crystal & space group & system & theory & theoretical largest energy gap near the Fermi level [eV] & theoretical HOMO-LUMO gap [eV] \\
\hline
In$_3$Ga$_5$As$_8$ & Pm, #6 & neutral gallium-on-indium antisite defect (site 3 of 3), 32-atom host supercell & r²SCAN+rVV10 & 0.357 & 0.357 \\